1. ordered PbZnS0.5Se1.5 [No. 156]: DFT (r2SCAN) hole effective mass m_h* harmonically averaged over directions 0.504 m0
2. tetragonal Zn2TiO4, -0.75% (001) biaxial strain: DFT (r2SCAN) (remark: doubtful) hole effective mass m_h* harmonically averaged over directions 1.630 m0